DFT results

clean Si(001)-2×1, strained by +3.0% in its plane, reaction S (adatom) + Si (top layer) → S (top layer) + Si (adatom) (an adatom's exchange into the top layer), 2.51 nm² cell | rev-vdW-DF2//r2SCAN+rVV10 (remark: not checked against measurements; a bare dimer is flat rather than buckled in some state; on this stretched face a flat dimer may be lower) | reaction energy: 1.08 eV | reaction energy (to the product, at the best site found): 0.73 eV
amorphous Zr2Al2O7, reaction Zr-O + HCl → Zr-Cl + H-O of one molecule with one Zr-O bond, at one 2.06 Å bond picked for a low transition state, with the attacked Zr bonded to 7 O, and the leaving O to 1 Al and 2 Zr at angles of 101° and 137° to the bond | rev-vdW-DF2 on r2SCAN+rVV10 geometries (remark: the same calculation in r2SCAN+rVV10 missed its lab check on reaction energies; a learned potential made the glass; other bonds change too; the search is unsure in glasses with a metal; the molecule falls apart with no barrier; the attacked bond doesn't fully break) | reaction energy (from the free gas and the empty glass, negative if favourable): 0.13 eV
reaction Ni(CH3CH(CH2)CH3)Cl* → NiCl* + CH3CH(CH2)CH3* on Al-terminated Ni2Al3(10-11) | RPBE//rev-vdW-DF2 (remark: this method puts whole depositions too far uphill) | reaction energy (each species adsorbed separately): -0.43 eV
MoO2Br2* + SiI3* → MoO2Br* + SiBrI3* on Mo/Si-terminated t-MoSi2(110) | r2SCAN+rVV10//rev-vdW-DF2 (remark: this method puts whole depositions too far uphill) | reaction energy (each species adsorbed separately): 0.85 eV
NbSi2(10-12) surface reaction CHC* → C2* + H* (Si-terminated slab, 11.7 at./nm² of preadsorbed Si), 1.53 nm² cell | r2SCAN+rVV10//rev-vdW-DF2 (remark: not checked against measurements; the surface itself rearranges; the layer rearranges into a lower form than its reference; the layer has a lower arrangement that the search missed) | reaction energy (each species adsorbed separately): 0.22 eV
glassy Na2Si2O5, reaction Si-O + HF → Si-F + H-O of one molecule with one Si-O bond, at one 1.67 Å bond picked as typical, with the attacked Si bonded to 4 O, and the leaving O to 2 Si at an angle of 128° to the bond | rev-vdW-DF2 on r2SCAN+rVV10 geometries (remark: the same calculation in r2SCAN+rVV10 missed its lab check on reaction energies; a learned potential made the glass; other bonds change too; the search is unsure in glasses with a metal) | reaction energy (from the free gas and the empty glass, negative if favourable): -0.29 eV
surface reaction chd(ads) → cyclo[CH2CHCHCHCHCH](ads) + H(ads) on Cu(111), chd: 1,3-cyclohexadiene | rev-vdW-DF2 (remark: not checked against measurements) | reaction energy (each species adsorbed separately): 0.03 eV
unpassivated Pt(111) surface, reaction Si2H6 → SiH3* + SiH3* (dissociative adsorption), 1.07 nm² cell | RPBE//r2SCAN+rVV10 (remark: not checked against measurements; its electronic state is in doubt; other bonds change too) | reaction energy (from the separated reactants to the product): -3.18 eV